DFT results

D022 TaNi3, +2.4% biaxial strain in (100), no Poisson relaxation by r²SCAN (remark: without LO-TO splitting) → top optical phonon 234 cm-1
CaPd2Zn2 [#139] by PET-OMat-S (machine-learned potential) → shear modulus (Hill average) 16.40 GPa, Young's modulus (Hill average) 45.81 GPa, elastic constant C11 83.46 GPa, elastic constant C12 59.41 GPa, elastic constant C13 73.43 GPa, elastic constant C33 112.8 GPa